Crystal  Space group  Theory  Result
Rb2AgU3Se8  Cm  r2SCAN+rVV10  theoretical band gap 0.00 eV
La<sub>2</sub>NiGaSi<sub>2</sub>  Imm2, No. 44  r²SCAN  colour CIELAB (L*) 74; colour CIELAB (a*) -1; colour CIELAB (b*) 2; colour CIELAB (C*) 2
Ti<sub>2</sub>Cu<sub>2</sub>In  P4/mbm, No. 127  r²SCAN  electrons per atom (filled shells, Ti 3d) 3.0; band centre from the Fermi level (filled shells, Ti 3d) -1.84 eV; electrons per atom (filled shells, Cu 3d) 9.6; band centre from the Fermi level (filled shells, Cu 3d) -3.81 eV; electrons per atom (filled shells, In 5s) 1.2; band centre from the Fermi level (filled shells, In 5s) -6.48 eV
Ba<sub>3</sub>AgAl  P2<sub>1</sub>/m, No. 11  r²SCAN  formation energy -0.15 eV per atom